Simulation summary

Task: estimate the optB88-vdW//rev-vdW-DF2 result for CCHCHCHC* + O* -> CCHCHCC* + OH* on Mo (110) (remark: the same calculation in rev-vdW-DF2 missed its lab check).
Answer: activation barrier from the separately adsorbed reactants 1.82 eV

Q: What does RPBE//rev-vdW-DF2 give for the reaction Ru(tmm)(CO)3* + O* → Ru(CO)3* + CH2C(CH2)CH2O* on Ru(10-15) (tmm: trimethylenemethane) (remark: the saddle is only one stage's, and another may be higher; a much lower path may exist; DFT didn't follow the whole path)?
A: The activation barrier from the separately adsorbed reactants is 3.20 eV.

Task: estimate the rev-vdW-DF2 result for the Langmuir–Hinshelwood step cyclo[CH(O)CH2CHCHCHCH](a) + O(a) → cyclo[CH(O)CHCHCHCHCH](a) + OH(a) over Rh(111) (remark: this method missed its lab check; a lower path, on which other bonds change too, may exist).
Answer: activation barrier from the separately adsorbed reactants 1.28 eV